r²SCAN gives In3Bi2 [No. 12] a lattice constant a of 8.708 angstrom, a b of 4.994 angstrom, a c of 7.562 angstrom, a volumetric mass density of 7.700 g cm⁻³, an average distance from each atom to its closest neighbor of 3.149 angstrom and an average distance from Bi to its 7 nearest neighbors of 3.206 angstrom.